DFT results

beta-Si3N4, O_i-H_i associate, charge 0, spin 1/2, about C1 symmetry, nucleus: N with 3 Si at 1.74 Å, 2.53 Å from the atom with the most spin by DD-PBE0 on HSE06 geometries (remark: this charge is never the stable one) → isotropic ¹⁴N hyperfine coupling a 2.76 MHz, axial ¹⁴N hyperfine coupling b (A∥ = a + 2b) 3.05 MHz, quadrupole coupling eQVzz/h of ¹⁴N -2.40 MHz, net spin on the atom (in its Voronoi cell) 0.049 electrons